the gas-phase protolysis TiBr4 + CH3SH → Ti(CH3S)Br3 + HBr by r²SCAN-D4//ωB97X-D3(BJ) (remark: the same calculation in ωB97M-V missed its lab check on transition metals' reaction enthalpies) → enthalpy change from reactants to products at 298 K 44.3 kJ/mol
gas-phase protolysis Rh(EtCp)(cod) + N2H4 → Rh(NH2NH)(cod) + EtCpH, EtCpH: 1-ethylcyclopentadiene, cod: 1,5-cyclooctadiene by PBE0-D3(BJ)//ωB97X-D3(BJ) (remark: the same calculation in ωB97M-V missed its lab check on transition metals' reaction enthalpies) → enthalpy change from reactants to products at 298 K 130.4 kJ/mol
gas-phase abstraction Rh(EtCp)(CO)2 + Br → Rh(cyclo[C(CHCH3)CHCHCHCH])(CO)2 + HBr by r²SCAN-D4//ωB97X-D3(BJ) (remark: the same calculation in ωB97M-V missed its lab check on transition metals' reaction enthalpies) → enthalpy change from reactants to products at 298 K -23.3 kJ/mol
gas-phase reaction MoH2Cp2 + SiF(OSiH3)3 → MoH2CpF + Si(OSiH3)3(cyclo[CHCHCHCHCH]), second reactant: a molecular model of a fluoride; surface modeled: silica by PW6B95-D3(BJ)//ωB97X-D3(BJ) (remark: not checked against measurements) → enthalpy change from reactants to products at 298 K 258.1 kJ/mol
vapor-phase conversion of Pt(CH₂CHCH₂)₂ into PtH(CH₂CHCH₂)₂Br via HBr oxidative addition by r²SCAN-D4//ωB97X-D3(BJ) (remark: the same calculation in ωB97M-V missed its lab check on transition metals' reaction enthalpies; the path may end in a higher isomer of the product) → enthalpy change from reactants to products at 298 K -22.1 kJ/mol
gas-phase ligand exchange Ir(EtCp)(CO)2 + AlH3 → IrH(CO)2 + AlH2(EtCp) by ωB97M-V//ωB97X-D3(BJ) (remark: not checked against measurements) → enthalpy change from reactants to products at 298 K 117.5 kJ/mol, Gibbs free energy of reaction at 100 °C and 1 bar 100.0 kJ/mol, Gibbs free energy of reaction at 200 °C and 1 bar 94.7 kJ/mol, Gibbs free energy of reaction at 300 °C and 1 bar 89.3 kJ/mol, Gibbs free energy of reaction at 400 °C and 1 bar 83.8 kJ/mol
bimolecular gas-phase exchange GeCl₄ + Ga(CH₃)₃ → GeCl₃CH₃ + Ga(CH₃)₂Cl by CCSD(T)//ωB97X-D3(BJ) (remark: not checked against measurements) → enthalpy change from reactants to products at 298 K -100.6 kJ/mol
the gas-phase protolysis SiH(N(CH3)2)3 + CH3OH → SiH(N(CH3)2)2(OCH3) + HN(CH3)2 by r²SCAN-D4//ωB97X-D3(BJ) → enthalpy change from reactants to products at 298 K -49.3 kJ/mol
bimolecular gas-phase exchange InF₃ + SiCl(CH₃)₃ → InClF₂ + SiF(CH₃)₃ by PBE0-D3(BJ)//ωB97X-D3(BJ) (remark: not checked against measurements) → enthalpy change from reactants to products at 298 K -97.6 kJ/mol
bimolecular gas-phase exchange PtF₆ + AlI₃ → PtF₅I + AlFI₂ by ωB97M-V//ωB97X-D3(BJ) (remark: not checked against measurements; strong spin-orbit coupling is left out) → enthalpy change from reactants to products at 298 K -254.4 kJ/mol, Gibbs free energy of reaction at 100 °C and 1 bar -267.2 kJ/mol, Gibbs free energy of reaction at 200 °C and 1 bar -270.7 kJ/mol, Gibbs free energy of reaction at 300 °C and 1 bar -274.2 kJ/mol, Gibbs free energy of reaction at 400 °C and 1 bar -277.7 kJ/mol
protonolysis reaction ReF₆(g) + CH₃OH(g) → Re(CH₃O)F₅(g) + HF(g) by r²SCAN-D4//ωB97X-D3(BJ) (remark: the same calculation in ωB97M-V missed its lab check on transition metals' reaction enthalpies; strong spin-orbit coupling is left out) → enthalpy change from reactants to products at 298 K -41.8 kJ/mol
gas-phase protolysis Co(tmeda)Cl2 + H2O2 → Co(tmeda)(OOH)Cl + HCl, tmeda: tetramethylethylenediamine by PBE0-D3(BJ)//ωB97X-D3(BJ) (remark: the same calculation in ωB97M-V missed its lab check on transition metals' reaction enthalpies) → enthalpy change from reactants to products at 298 K 73.2 kJ/mol
gas-phase protolysis W((CH3)3CN)2(N(CH3)2)2 + CH3OH → W((CH3)3CN)2(N(CH3)2)(CH3O) + HN(CH3)2 by PBE0-D3(BJ)//ωB97X-D3(BJ) (remark: the same calculation in ωB97M-V missed its lab check on transition metals' reaction enthalpies) → enthalpy change from reactants to products at 298 K -22.9 kJ/mol
bimolecular gas-phase exchange CuI + SiH(CH₃)₃ → CuH + SiI(CH₃)₃ by PBE0-D3(BJ)//ωB97X-D3(BJ) (remark: not checked against measurements) → enthalpy change from reactants to products at 298 K 60.7 kJ/mol
CH₄ oxidative addition at Ir(Me-amd)(CO) forming IrH(Me-amd)(CH₃)(CO) in the gas phase, Me-amd: N,N'-dimethylacetamidinate by PBE0-D3(BJ)//ωB97X-D3(BJ) (remark: the same calculation in ωB97M-V missed its lab check on transition metals' reaction enthalpies) → enthalpy change from reactants to products at 298 K -98.5 kJ/mol
gas-phase abstraction Ru(EtCp)(dmpd) + F → Ru(cyclo[C(CH2CH2)CHCHCHCH])(dmpd) + HF, dmpd: 2,4-dimethylpentadienyl by r²SCAN-D4//ωB97X-D3(BJ) (remark: the same calculation in ωB97M-V missed its lab check on transition metals' reaction enthalpies) → enthalpy change from reactants to products at 298 K -101.3 kJ/mol
insertion channel of the gas-phase SiF₂ + SiH₂I₂ reaction leading to SiHF₂SiHI₂ by PW6B95-D3(BJ)//ωB97X-D3(BJ) → enthalpy change from reactants to products at 298 K -125.4 kJ/mol
ligand-exchange reaction SiH₂(CH₃)(N(CH₃)₂) + Al(CH₃)₃ → SiH(CH₃)₂(N(CH₃)₂) + AlH(CH₃)₂ in the gas phase by r²SCAN-D4//ωB97X-D3(BJ) (remark: not checked against measurements) → enthalpy change from reactants to products at 298 K -2.4 kJ/mol
gas-phase reaction between WOCl₄ and HCOOH yielding the addition product W(HCOO)(OH)Cl₄ by CCSD(T)//ωB97X-D3(BJ) (remark: not checked against measurements) → enthalpy change from reactants to products at 298 K 46.6 kJ/mol
insertion channel of the gas-phase SiHCl + TaI₅ reaction leading to Ta(SiHClI)I₄ by PBE0-D3(BJ)//ωB97X-D3(BJ) (remark: the same calculation in ωB97M-V missed its lab check on transition metals' reaction enthalpies; the bond is only partly broken in the product) → enthalpy change from reactants to products at 298 K -208.0 kJ/mol
vapor-phase conversion of RhCl(CO) into RhH(SH)Cl(CO) via H₂S oxidative addition by ωB97M-V//ωB97X-D3(BJ) (remark: this method missed its lab check on transition metals' reaction enthalpies) → enthalpy change from reactants to products at 298 K -86.1 kJ/mol, Gibbs free energy of reaction at 100 °C and 1 bar -32.5 kJ/mol, Gibbs free energy of reaction at 200 °C and 1 bar -18.4 kJ/mol, Gibbs free energy of reaction at 300 °C and 1 bar -4.6 kJ/mol, Gibbs free energy of reaction at 400 °C and 1 bar 9.1 kJ/mol
bimolecular gas-phase exchange NbF₅ + GeH₄ → NbHF₄ + GeH₃F by ωB97M-V//ωB97X-D3(BJ) (remark: not checked against measurements) → enthalpy change from reactants to products at 298 K 104.6 kJ/mol, Gibbs free energy of reaction at 100 °C and 1 bar 95.4 kJ/mol, Gibbs free energy of reaction at 200 °C and 1 bar 92.8 kJ/mol, Gibbs free energy of reaction at 300 °C and 1 bar 90.1 kJ/mol, Gibbs free energy of reaction at 400 °C and 1 bar 87.4 kJ/mol
the gas-phase protolysis ScCp2Cl + HBr → ScCp2Br + HCl by PW6B95-D3(BJ)//ωB97X-D3(BJ) (remark: the same calculation in ωB97M-V missed its lab check on transition metals' reaction enthalpies) → enthalpy change from reactants to products at 298 K -6.7 kJ/mol
formation of NbCl₄ and GeH₃Cl from NbCl₅ and GeH₃ via gas-phase abstraction by PBE0-D3(BJ)//ωB97X-D3(BJ) (remark: the same calculation in ωB97M-V missed its lab check on transition metals' reaction enthalpies) → enthalpy change from reactants to products at 298 K -123.8 kJ/mol
protonolysis reaction Al(OH)Cl₂(g) + H₂O(g) → Al(OH)₂Cl(g) + HCl(g) by PBE0-D3(BJ)//ωB97X-D3(BJ) → enthalpy change from reactants to products at 298 K 22.0 kJ/mol
the gas-phase protolysis SiCl3NH2 + NH3 → SiCl2(NH2)2 + HCl by CCSD(T)//ωB97X-D3(BJ) → enthalpy change from reactants to products at 298 K 12.4 kJ/mol
gas-phase protolysis Ti(N(CH3)2)3Cp + HCOOH → Ti(N(CH3)2)3(HCOO) + CpH by PW6B95-D3(BJ)//ωB97X-D3(BJ) (remark: the same calculation in ωB97M-V missed its lab check on transition metals' reaction enthalpies) → enthalpy change from reactants to products at 298 K -16.8 kJ/mol
the gas-phase protolysis WBr4Cl + HCl → WBr3Cl2 + HBr by PBE0-D3(BJ)//ωB97X-D3(BJ) (remark: the same calculation in ωB97M-V missed its lab check on transition metals' reaction enthalpies; strong spin-orbit coupling is left out) → enthalpy change from reactants to products at 298 K 4.2 kJ/mol
bimolecular gas-phase exchange Rh(CH₂CHCH₂)₃ + GeH₄ → RhH(CH₂CHCH₂)₂ + GeH₃CH₂CHCH₂ by PBE0-D3(BJ)//ωB97X-D3(BJ) (remark: not checked against measurements) → enthalpy change from reactants to products at 298 K 34.0 kJ/mol
gas-phase insertion Si(CH3)3(N(CH3)2) + SiHCl → CH3N(CH3)Si(CH3)2SiHClCH3 by PBE0-D3(BJ)//ωB97X-D3(BJ) → enthalpy change from reactants to products at 298 K -207.5 kJ/mol
the gas-phase silylation GeH4 + SiHCl3 → GeH3SiCl3 + H2 by PBE0-D3(BJ)//ωB97X-D3(BJ) (remark: not checked against measurements) → enthalpy change from reactants to products at 298 K -8.7 kJ/mol
the gas-phase silylation MgCp2 + SiH4 → Mg(SiH3)Cp + CpH by r²SCAN-D4//ωB97X-D3(BJ) (remark: not checked against measurements) → enthalpy change from reactants to products at 298 K 131.4 kJ/mol